DFT results

| Formula | Symmetry | System | Theory | Atomic volume [Å3/atom] |
|---|---|---|---|---|
| AsF$_4$ | P1 | at 4.5 GPa | HSE06+D3(BJ) | 11.9 |
| Cu2ZnGeTe4 | I-42m | +1.5% uniaxial strain along [100] | WC | 27.0 |